According to DFT-LDA, Ni3Zn (space group Pm-3m) has a cell volume per atom of 10.6 Å3/atom.
At the DFT (PBEsol) level, Na2SrCdSb2 (space group Pmc21) shows a shear modulus (VRH average) of 15.45 GPa, a VRH-averaged elastic modulus E of 39.82 GPa, a ν_VRH of 0.289, a speed of sound (longitudinal, polycrystalline) of 3.323 km s⁻¹ and a speed of sound (shear waves, polycrystal) of 1.810 km s⁻¹.